Formula & Space group & Method & Remark & Result \\
\hline
Sr₃Mg₇Ag₂ & #166 & r²SCAN & - & incompressibility 32 GPa \\
Sr3Ca2Pd2 & C2/m & r²SCAN & - & closest Ca–Pd contact distance 2.90 Å; closest Sr–Pd contact distance 3.20 Å \\
DyMgIn & #189 & r²SCAN & - & ε′(633 nm) -4.5; imaginary part of the dielectric constant at a wavelength of 633 nm 25 \\
Y₆Mg₂₃ & #225 & r²SCAN & - & ε′(633 nm) -8.5; imaginary part of the dielectric constant at a wavelength of 633 nm 20 \\
KInAl₂Cl₈ & #148 & r²SCAN+rVV10 & - & electron effective mass in the ab plane 0.73 m_0; electron effective mass m_e* along the c direction 1.0 m_0 \\
La₃Ir₄Ge₄ & #71 & r²SCAN & - & DOS at the Fermi level (SOC included) 0.46 per eV per atom \\
Ni₄BiSb₁₂ & #204 & r²SCAN & - & average Bader volume per Ni atom 13.9 Å3; average Bader volume per Bi atom 28.1 Å3; average Bader volume per Sb atom 26.1 Å3 \\
Hf₂PdPt & #38 & r²SCAN & - & hyperbolic spectral bandwidth Δ(ħω) 0.00 eV; average interband dielectric loss factor ε″ over the 800–2500 nm band 41 \\
LiTl₂GeCl₅ & #36 & r²SCAN+rVV10 & - & 6s-projected electron count per Tl site in the occupied bands 1.9; Tl 6s-band center vs. VBM (occupied states) -3.22 eV; 6p-projected electron count per Tl site in the occupied bands 0.8; 4s-projected electron count per Ge site in the occupied bands 1.9; Ge 4s-band center vs. VBM (occupied states) -5.59 eV; 4p-projected electron count per Ge site in the occupied bands 1.5 \\
Ba₂CeSnO₆ & #225 & r²SCAN & - & convex hull distance ΔE_hull 0.0 meV per atom; E_coh 5.80 eV atom⁻¹; mass per unit volume 6.64 g/cm^3; formation enthalpy with spin-orbit coupling -2.966 eV atom⁻¹ \\
FeVSe₄ & #8 & r²SCAN+rVV10 & metallic, and in good metals electrons carry most of the heat & Pugh ratio (K/G) 1.83; longitudinal sound velocity 3.26 km/s; transverse sound velocity 1.83 km/s; average sound speed v_avg 2.04 km/s; θ_Debye 225 K; lower limit of lattice thermal conductivity 0.53 W/(m·K) \\
Li₆CoBr₆Cl₂ & #166 & r²SCAN+U & - & electron density-of-states effective mass 17 m_0; N_C (300 K) 1.7e+21 cm⁻³; E(next same-spin CB) − E(lowest CB) 0.44 eV; m_h* 1.8 m_0; density-of-states mass m_d* for holes 2.7 m_0; effective density of states at the valence band edge at 300 K 1.1e+20 cm⁻³ \\
Sr2PdIn7 & P-4m2 & r²SCAN & - & ħω_p (intraband, unscreened) 4.41 eV; lowest of the three principal unscreened plasma energies 3.28 eV; lowest-energy plasmon 10.89 eV; −ε′/ε″ (633 nm) 0.17; total solar absorptance of an opaque surface 38 %; light transmittance τ_v of a 10 nm layer 19 % \\
Cd₅PoS₄ & #119 & r²SCAN+rVV10 & - & hole effective mass m_h* in the (001) plane 0.31 m_0 \\
MgCrIr₂ & #123 & r²SCAN & - & DOS at the Fermi level (SOC included) 0.27 per eV per atom; atomisation energy per atom including spin-orbit effects 4.79 eV atom⁻¹ \\
V₃Mo₃Si₂ & #25 & r²SCAN & - & reflectivity (450 nm) 59 %; reflectivity (550 nm) 60 %; reflectivity (633 nm) 62 %; reflectivity (650 nm) 61 % \\
AgBiO2 & P63/mmc & r²SCAN & - & dE_g/dP -8.5 meV/GPa; calculated volume deformation potential of the band gap a_V 0.81 eV; calculated hydrostatic deformation potential of the lowest direct gap (dE/d ln V) 0.24 eV; K 94.3 GPa \\
C2H3CuN4S & P21/c & r²SCAN+rVV10 & - & 1s-projected electron count per H site in the occupied bands 0.6; H 1s-band center vs. VBM (occupied states) -6.30 eV; 3p-projected electron count per S site in the occupied bands 3.8; S 3p-band center vs. VBM (occupied states) -4.75 eV \\
MnIn₂TiO₆ & #146 & r²SCAN+U & - & average Bader volume per Mn atom 10.1 Å3; average Bader volume per In atom 11.9 Å3; average Bader volume per Ti atom 7.0 Å3; average Bader volume per O atom 12.9 Å3 \\
Ba₃Sc₂O₅Te & #123 & r²SCAN & - & energy separation ΔE to the next valence band 0.00 eV \\
rhodium(IV) fluoride (RhF₄) & #43 & r²SCAN & - & shear modulus G 21.8 GPa; elastic modulus 55.4 GPa; Poisson's ratio 0.27; mass per unit volume 4.73 g/cm^3; K 31.6 GPa; universal anisotropy index A^U 2.0 \\
MgAuZn3 & P21/m & r²SCAN & - & Fermi-level DOS projected onto Au 5d orbitals (per eV per Au atom) 0.037; Fermi-level DOS projected onto Zn 3d orbitals (per eV per Zn atom) 0.007 \\
Ba3AgNbS6 & R-3c & r²SCAN+rVV10 & - & ΔE_f -1.74 eV atom⁻¹ \\
Ti₂RhPdAl₂ & #187 & r²SCAN & - & magnetic moment 0.00 μ_B/atom \\
La₂CoCuC & #123 & r²SCAN & - & ε′(633 nm) -0.77; imaginary part of the dielectric constant at a wavelength of 633 nm 18 \\
trinickel bis(orthophosphate) (Ni₃(PO₄)₂) & #64 & r²SCAN+U & - & average net Bader charge per Ni atom 1.41 e; average net Bader charge per P atom 3.86 e; average net Bader charge per O atom -1.49 e \\
KLiI2 & Cmcm & r²SCAN+rVV10 shifted to the HSE06 gap & - & direct absorption onset at α = 1 μm⁻¹ 5.02 eV; calculated offset of the absorption onset above the band gap 0.13 eV; direct absorption onset at α = 10 μm⁻¹ 5.88 eV; α at 589 nm (direct transitions only) 0.00 per μm; ideal solar cell efficiency for a 0.5 μm thick absorber with direct absorption only 0.0 % \\
La₂MgBi₄ & #115 & r²SCAN+rVV10 & - & average net Bader charge per La atom 1.49 e; average net Bader charge per Mg atom 1.45 e; average net Bader charge per Bi atom -1.11 e \\
CaIn₄SnSe₈ & #160 & r²SCAN+rVV10 & - & ħω_p (intraband, unscreened) 1.79 eV; lowest of the three principal unscreened plasma energies 1.66 eV; lowest-energy plasmon 15.16 eV; onset of interband transitions 0.53 eV; total solar absorptance of an opaque surface 75 %; light transmittance τ_v of a 10 nm layer 66 % \\
TlPbSeI & #160 & r²SCAN+rVV10 shifted to the HSE06 gap & - & n(0) 2.97; high-frequency dielectric constant 8.83; index of refraction at 589 nm 3.56; birefringence in the long-wavelength limit 0.146; birefringence at 589 nm 0.377; direct absorption onset at α = 1 μm⁻¹ 1.95 eV \\
PdAu₂Al₆ & #71 & r²SCAN & - & interband ε_2 at 3 eV 10; interband ε_2 at 5 eV 6.2 \\
ScHfCu6 & Pmm2 & r²SCAN & - & shear modulus G 42.3 GPa; elastic modulus 115 GPa; Poisson's ratio 0.36; mass per unit volume 9.05 g/cm^3; K 136 GPa; universal anisotropy index A^U 0.48 \\